Simulation summary

- hexagonal zirconium(10-11) on tetragonal Nb4O5(201): r2SCAN+rVV10 ideal work of separation (W_sep) 3.09 J m⁻², closest atomic contact across the interface 2.03 Å, work function difference (film minus the substrate) 0.0902 eV
- fluorite calcium fluoride (111) on trigonal hafnium diselenide (0001): r2SCAN+rVV10 ideal work of separation (W_sep) 0.296 J m⁻², closest atomic contact across the interface 3.38 Å, interfacial dipole 0.258 eV
- cubic SiGe(110) covered by cubic NbRuSb(110): r2SCAN+rVV10 with HSE06 band edges valence band discontinuity ΔEv (positive if higher in the film) -0.652 eV, conduction band discontinuity ΔEc (positive if higher in the film) -0.667 eV
- silver(111) in contact with Ti-terminated Ti2GaC(0001) (211 MAX type): r2SCAN+rVV10 separation work 3.27 J m⁻², work of adhesion (limited to the metal's work of cohesion) 2.48 J m⁻², wetting angle θ 0 degrees, interface distance d_int 2.42 Å